Simulation summary

Task: estimate the HISS result for LaCoSiP (P4/nmm).
Answer: theoretical E_gap 0.0 eV